crystal & symmetry & case & measured & method & result \\
\hline
tetragonal Fe6NiAu & I4/mmm & - & - & DFT-r2SCAN & density 9.76 g/cm^3; ΔE vs. competing phases 121 meV atom⁻¹; crystal binding energy relative to isolated atoms 4.43 eV per atom; total density of states (TDOS) at EF 0.68 per eV per atom \\
Si(NH3)H3I & Pmn21 & - & - & r2SCAN+D4 & density 2.32 g/cm^3; ΔE vs. competing phases 20 meV atom⁻¹ \\
tetragonal KRh2Sb2 & I4/mmm & - & - & r2SCAN+rVV10 & density 6.60 g/cm^3; ΔE vs. competing phases -19 meV atom⁻¹; crystal binding energy relative to isolated atoms 4.16 eV per atom; total density of states (TDOS) at EF 0.34 per eV per atom \\
rhombohedral V3Os3Be2 & R32 & - & - & DFT-r2SCAN & density 12.53 g/cm^3; crystal binding energy relative to isolated atoms 6.07 eV per atom; total density of states (TDOS) at EF 0.43 per eV per atom \\
triclinic Cd(OH)2·4H2O & P1 & - & - & r2SCAN+rVV10 & density 2.64 g/cm^3; crystal binding energy relative to isolated atoms 3.52 eV per atom \\
trigonal Ba3FeTa2O9 & P-3m1 & - & - & r2SCAN+U & density 7.77 g/cm^3; ΔE vs. competing phases -31 meV atom⁻¹ \\
pseudo-scheelite thallium pertechnetate & - & - & - & DFT-r2SCAN & density 5.64 g/cm^3; ΔE vs. competing phases 12 meV atom⁻¹; crystal binding energy relative to isolated atoms 4.74 eV per atom \\
orthorhombic UOsAl & Cmcm & - & - & DFT-r2SCAN & density 14.34 g/cm^3; crystal binding energy relative to isolated atoms 6.13 eV per atom; total density of states (TDOS) at EF 0.999 per eV per atom \\
orthorhombic KVOF3 & Cmc2_1 & - & - & r2SCAN+rVV10 & density 3.05 g/cm^3; ΔE vs. competing phases 51 meV atom⁻¹; crystal binding energy relative to isolated atoms 4.97 eV per atom \\
Cs2AuAlAs2 & P42/m & - & - & DFT-r2SCAN & density 5.36 g/cm^3; ΔE vs. competing phases -4 meV atom⁻¹; crystal binding energy relative to isolated atoms 3.02 eV per atom \\
NdSn4As5 & R-3m & - & - & DFT-r2SCAN & density 6.64 g/cm^3; ΔE vs. competing phases 83 meV atom⁻¹; total density of states (TDOS) at EF 0.19 per eV per atom \\
cubic Mn2BS4 & Fd-3m & - & - & DFT-PBE & density 4.27 g/cm^3; crystal binding energy relative to isolated atoms 4.13 eV per atom \\
hexagonal CsTaSe3 & P6_3/mmc & - & - & DFT-r2SCAN & density 5.89 g/cm^3; ΔE vs. competing phases 19 meV atom⁻¹; crystal binding energy relative to isolated atoms 4.41 eV per atom; total density of states (TDOS) at EF 0.31 per eV per atom \\
monoclinic rhodium diarsenide & P2_1/c & - & density 8.15 g/cm³ (CoSb2 type, X-ray density, X-ray diffraction) & DFT-r2SCAN & density 8.01 g/cm^3; ΔE vs. competing phases -64 meV atom⁻¹; crystal binding energy relative to isolated atoms 4.29 eV per atom \\
orthorhombic FeNiSi & Pnma & no spin & - & DFT-r2SCAN & density 7.51 g/cm^3; crystal binding energy relative to isolated atoms 4.85 eV per atom; total density of states (TDOS) at EF 0.815 per eV per atom \\
cubic LiRhZnSb & F-43m & - & - & DFT-r2SCAN & density 8.02 g/cm^3; crystal binding energy relative to isolated atoms 3.20 eV per atom; total density of states (TDOS) at EF 0.31 per eV per atom \\
MnBe2 & Fd-3m & - & MnBe2 (P63/mmc): density 4.494 g/cm³ (X-ray density) & DFT-PBE & density 4.72 g/cm^3; ΔE vs. competing phases 12 meV atom⁻¹; crystal binding energy relative to isolated atoms 4.03 eV per atom; total density of states (TDOS) at EF 0.70 per eV per atom \\
hexagonal LiBa2AuP2 & P-6m2 & - & - & r2SCAN+rVV10 & density 5.92 g/cm^3; ΔE vs. competing phases 4 meV atom⁻¹; crystal binding energy relative to isolated atoms 3.90 eV per atom \\
LaPtSn & P63/mmc & - & - & DFT-PBE & density 10.01 g/cm^3; ΔE vs. competing phases 91 meV atom⁻¹; crystal binding energy relative to isolated atoms 5.29 eV per atom; total density of states (TDOS) at EF 0.63 per eV per atom \\
LiPt & P213 & - & - & DFT-PBE & density 12.37 g/cm^3; ΔE vs. competing phases 239 meV atom⁻¹; crystal binding energy relative to isolated atoms 3.95 eV per atom; total density of states (TDOS) at EF 0.72 per eV per atom \\
Ag2CuF4 & Cmce & - & - & DFT-r2SCAN & density 6.17 g/cm^3; crystal binding energy relative to isolated atoms 3.30 eV per atom \\
tetragonal thallium(I) iodide & I4_1md & - & TlI (Cmcm): cohesive energy 425 kJ/mol (heats of formation); TlI (phase not stated): density 7.1 g/cm³ (one of two forms listed, form not named) & r2SCAN+rVV10 & density 6.63 g/cm^3; ΔE vs. competing phases 49 meV atom⁻¹; crystal binding energy relative to isolated atoms 2.58 eV per atom \\
monoclinic calcium ferrite & P2_1/m & - & CaFe2O4 (Pnma): density 4.68 g/cm³ & r2SCAN+U+rVV10 & density 4.23 g/cm^3 \\
orthorhombic Na3P11 & Pbcn & - & - & DFT-r2SCAN & density 2.12 g/cm^3; ΔE vs. competing phases -6 meV atom⁻¹; crystal binding energy relative to isolated atoms 3.21 eV per atom \\
orthorhombic sodium hydroxide & Pna2_1 & - & NaOH (Cmcm): density 2.03 g/cm³, cohesive energy 999.75 kJ/mol (enthalpy of atomisation at 298 K) & DFT-PBE & density 1.88 g/cm^3; ΔE vs. competing phases 2 meV atom⁻¹; crystal binding energy relative to isolated atoms 3.48 eV per atom \\
hexagonal YMg2Be3Si3 & P-6m2 & - & - & DFT-r2SCAN & density 2.85 g/cm^3; crystal binding energy relative to isolated atoms 3.88 eV per atom; total density of states (TDOS) at EF 0.21 per eV per atom \\
monoclinic Na6(C2)(CN2)2 & C2/m & - & - & DFT-r2SCAN & density 2.13 g/cm^3; ΔE vs. competing phases 61 meV atom⁻¹; crystal binding energy relative to isolated atoms 4.36 eV per atom \\
orthorhombic HgAl2CrF8 & Cmmm & - & - & r2SCAN+U & density 4.23 g/cm^3; ΔE vs. competing phases 65 meV atom⁻¹ \\
monoclinic LaTm3S6 & P2_1/m & - & - & DFT-r2SCAN & density 6.00 g/cm^3; ΔE vs. competing phases -10 meV atom⁻¹ \\
sulvanite copper niobium selenide & P-43m & - & - & r2SCAN+rVV10 & density 5.63 g/cm^3; ΔE vs. competing phases -72 meV atom⁻¹; crystal binding energy relative to isolated atoms 4.32 eV per atom \\
monoclinic zinc aluminum telluride & P2_1/m & - & ZnAl2Te4 (phase not stated): density 4.95 g/cm³ (structure assignment uncertain) & r2SCAN+rVV10 & density 4.81 g/cm^3; ΔE vs. competing phases 47 meV atom⁻¹; crystal binding energy relative to isolated atoms 3.25 eV per atom \\
cubic CuAl & P2_13 & - & CuAl (η, C2/m): density 5.31 g/cm³ & DFT-r2SCAN & density 5.64 g/cm^3; ΔE vs. competing phases 72 meV atom⁻¹; crystal binding energy relative to isolated atoms 3.91 eV per atom; total density of states (TDOS) at EF 0.24 per eV per atom \\